Within PET-OMAD-S+D3(BJ) (machine-learned potential), YSc2AlN4 (Cmme) is found to have a ΔEf of -1.79 eV per atom.

NbWCAs (Pmma) was studied in GGA-PBE (remark: doubtful: it includes the strain energy of another functional's geometry), where its ΔEf equals -0.03 eV per atom.

Ba₂Ge₂Se₃Te₃ (Cm) was studied in PET-OMat-S (machine-learned potential), where its ΔEf equals -0.74 eV per atom.

Ta₂Ru₂NiCo₃ (C2/m) was studied in MACE-MPA-0 (machine-learned potential), where its ΔEf equals -0.21 eV per atom.

CdInAlO₄ (R3m) was studied in SevenNet-0+D3(BJ) (machine-learned potential), where its ΔEf equals -1.97 eV per atom.

Mg₅STe₄ (R3m) was studied in SevenNet-l3i5 (machine-learned potential), where its ΔEf equals -0.95 eV per atom.

Within r²SCAN, B19 WIr (remark: doubtful: it includes the strain energy of another functional's geometry) is found to have a ΔEf of -0.29 eV per atom.

TlI-type AgCl was studied in r²SCAN (remark: doubtful: it includes the strain energy of another functional's geometry), where its ΔEf equals -0.59 eV per atom. In experiments on AgCl (Fm-3m), the formation enthalpy is -0.6581 eV/atom (298.15 K).

Within r²SCAN, Sr₂NbTiO₆ (I4/m) is found to have a ΔEf of -3.30 eV per atom.

Within MACE-MPA-0 (machine-learned potential), PbGe₃Se₂Te₂ (C2/m) is found to have a ΔEf of -0.21 eV per atom.

Within MACE-MPA-0 (machine-learned potential), TaMo₂CrN₄ (P6̄m2) is found to have a ΔEf of -0.54 eV per atom.

Within r²SCAN, Mo2Cr2CN3 (P-6m2) (P-6m2 order with 15% unlike pairs) (remark: doubtful: it includes the strain energy of another functional's geometry) is found to have a ΔEf of -0.39 eV per atom.

MgNi₂Sn (Fm3̄m) was studied in GGA-PBE, where its ΔEf equals -0.28 eV per atom.

Within MACE-MPA-0 (machine-learned potential), SrAl₂HfO₆ (Imm2) is found to have a ΔEf of -3.20 eV per atom.

Fe₆PtNi (P4/mmm) was studied in GGA-PBEsol, where its ΔEf equals 0.01 eV per atom.

Within r²SCAN, In₄HfGeSi₂O₁₄ (Cm) is found to have a ΔEf of -2.42 eV per atom.